Computed values

optB88-vdW//rev-vdW-DF2 run on the reaction NH3* → NH2* + H* on Ir(211) precovered with 1.6 (MeCp) per nm², 1.82 nm² cell (remark: the same calculation in rev-vdW-DF2 missed its lab check on clean surfaces' barriers; any barrier to entering the layer is left out) finished: energy of the transition state relative to the gas-phase reactant = -0.20 eV
harmonic transition-state theory on rev-vdW-DF2 run on reaction Al(CH3)2Cl* → Al(CH3)2* + Cl* on Al-terminated RuAl(100) precovered with 2.5 Me-amd per nm², 1.61 nm² cell, Me-amd: N,N'-dimethylacetamidinate (remark: this method missed its lab check on clean surfaces' barriers; the saddle has no imaginary mode on a rigid slab; the layer rearranges into a higher form than its reference, and a lower one may exist; may be too fast, as any rise to the separated fragments isn't counted) finished: log10 of the forward rate constant in s⁻¹ (200 °C) = 9.3, log10 of the forward rate constant in s⁻¹ (300 °C) = 9.9, log10 of the forward rate constant in s⁻¹ (400 °C) = 10.4
r²SCAN+rVV10 run on Ge4SeS3 (P-1), Si replacing S, ordered compound, not a random alloy, Wyckoff site 2i, 3 × Ge at d_avg = 2.44 Å finished: unpaired electrons (charge +4) = 0.0, unpaired electrons (charge +2) = 0.0, unpaired electrons (charge 0) = 0.0, unpaired electrons (charge -1) = 1, unpaired electrons (charge -2) = 0.0, local moment on the Si atom (charge -1, in its PAW sphere) = 0.09 μB
r²SCAN run on TiSi2 (Fddd), free-standing 0.87 nm thick (111) film, with a the shortest axis and c the longest, 14 atomic layers, both faces Si-terminated and cut 0.28 Å above the next Si layer, with 4.4 F atoms/nm² adsorbed in an ordered layer on the top face (remark: not checked against measurements; for the clean film: partly reconstructed from the ideal cut) finished: adsorption energy per F atom (against ½ F2, negative if bound, without zero-point energy) = -4.08 eV
RPBE on rescaled r²SCAN geometries run on HfAl3 (I4/mmm), freestanding (001) thin film (t = 2.88 nm), D0_22, 13-layer slab with Al termination on both sides (remark: not checked against measurements) finished: excess energy over the bulk crystal (0 K, surplus atoms referred to Al metal) = 0.088 eV/atom, excess energy per nominal surface area (0 K, surplus atoms referred to Al metal) = 1.17 J/m²
HSE06-D3(BJ)//r²SCAN+rVV10 with a ωB97M-V cluster correction run on H-covered Si(110) with one adatom bound to each topmost Si, etch step (*Si)(*SiH)2SiF + HF(g) + NH3(g) → (*SiH)2SiF2 + *SiH + NH3(g) (HF breaking the Si-Si back bond, with NH3 as the proton's relay), 1.25 nm² surface cell (remark: r2SCAN+rVV10 missed its lab check on barriers; the saddle may be that of another motion) finished: activation barrier (from the adsorbed state) = 1.19 eV, transition-state energy (relative to the separated reactants) = 0.33 eV, reverse barrier (from the adsorbed products) = 1.53 eV, overall barrier (largest rise from any state to a later one, desorption included) = 1.19 eV
r²SCAN-D4/SMD//B3LYP-D4 run on aqueous cleavage of the In-O bond of In(OH)2(H2O)-OZn(OH)(H2O)2 (a cluster model of an oxide of In, Ga, Zn or Sn, such as IGZO or ITO) by HF with H3O⁺, pathway with the new ligand coordinating to the metal first, 3 additional explicit waters, preformed etchant complex at 1 mol/L (remark: this method missed its lab check; includes the metal's uptake of water; the metal may hold too few waters; forms with a further bridge, which can be much lower, were left out) finished: Gibbs energy of the first transition state relative to the separated reactants (In-F forms, 25 °C) = -85.4 kJ/mol, Gibbs energy of the intermediate relative to the separated reactants (with the bond whole and a new group other than water on the metal, 25 °C) = -120.4 kJ/mol, Gibbs energy of the second transition state relative to the separated reactants (In-O breaks and H transfer, 25 °C) = -81.8 kJ/mol, Gibbs energy of the product complex relative to the separated reactants (25 °C) = -99.5 kJ/mol
r²SCAN+rVV10 run on layered Ruddlesden-Popper perovskite Ba4Zr3O10, (001) epitaxial film at a biaxial misfit strain of 0%, I4/mmm phase (remark: not checked against measurements) finished: share of O in the valence band edge = 0.99, share of Zr in the conduction band edge = 0.89, share of Ba in the conduction band edge = 0.07
optB88-vdW//rev-vdW-DF2 run on MoF6 adsorbed on Si-terminated Mo3Si(110) precovered with 8.9 Si per nm², 1.35 nm² cell (remark: the same calculation in rev-vdW-DF2 missed its lab check on clean surfaces) finished: adsorption energy (negative if bound) = -1.93 eV, change in adsorption energy from the clean surface (positive if weaker) = 0.30 eV
r²SCAN+rVV10//rev-vdW-DF2 run on the reaction MoCp(CO)2(NO)* → MoCp(CO)2* + NO* on Mo(110) precovered with 9.1 CO per nm², 1.75 nm² cell (remark: the same calculation in rev-vdW-DF2 missed its lab check on clean surfaces' barriers; an adsorbed state may be short-lived; the barrier may be too high, as the path starts above the reactants' lowest state; the saddle has no imaginary mode on a rigid slab; a lower path, on which other bonds change too, may exist) finished: activation barrier from the adsorbed reactant = 1.79 eV
r²SCAN ΔSCF on HSE06 geometries run on amorphous SiO2 on amorphous InGaZnO4, Si atom (bonded to 4 O at 1.58 to 1.63 Å; 3.0 Å from the defect's centre; 2.9 Å into the amorphous SiO2 from the interface) at an O vacancy with added F (charge +1; 5.7 Å into the amorphous SiO2 from the interface) in a stack (remark: atoms' shifts narrowly missed their lab check; one small model of the interface; the frozen core made Si's shifts 12% too large in test molecules) finished: core-level Si 2p binding-energy shift (relative to the same atom without the defect) = 0.25 eV
HSE06 ΔSCF on r²SCAN+rVV10 geometries run on bare (100)-oriented germanium surface with asymmetric dimers in a primitive (2×2) pattern, C atom (bonded to 2 C and F; one of 2 alike) of intact adsorbed hexafluorobutadiene, at a coverage of 0.78/nm² (remark: its lab check passed, but had no case like this; less sure, as electrons probably drifted into a level that the hole pulls down) finished: core-level C 1s binding energy (from the vacuum level of the adsorbate-free surface, calibrated to one measured line) = 291.70 eV
r²SCAN-D4//ωB97X-D3(BJ) run on reactant complex of the gas-phase oxidative addition NbHCp2 + HCl → NbH2Cp2Cl, multiplicity = 3 (remark: not checked against measurements) finished: enthalpy at 298 K relative to the separated reactants = -36.8 kJ/mol
r²SCAN+rVV10 run on hydroxylated α-Al2O3(0001), with 15.3 bridging OH per nm², C atom (in a molecule with no bond to the surface; bonded to 2 H and 2 C; one of 2 alike) of intact adsorbed BuPO3H2, coverage 0.73 per nm² finished: bond length C-H = 1.10 Å, bond length C-C = 1.52 Å, height above the adsorbate-free surface's top heavy atom = 6.7 Å
r²SCAN run on Si at the Mo(001)/TiN(001) coincidence interface, solute on an Mo site, 1.7 Å from the interface, 0.79 nm²/solute, 8:9 matched surface cells, rotated 45°, TiN strained by -0.7%/-0.7% (remark: not checked against measurements; an idealized interface, with no sites tried inside the TiN) finished: segregation energy from a substitutional site in bulk Mo (negative if bound) = -1.14 eV
r²SCAN run on amorphous oxide with a metal composition of In:Ga:Zn = 5:1:6, In atom (bonded to 5 O; 2.46 Å from the defect) at interstitial H (charge +1; as a hydroxyl; nearest metals Zn at 2.2 Å, In at 2.5 Å, Zn at 2.5 Å, In at 2.5 Å and In at 2.6 Å) (remark: such values missed their lab check, which had only other elements; a learned potential made the glass) finished: quadrupole coupling C_Q of ¹¹⁵In = -160 MHz, field-gradient asymmetry η = 0.38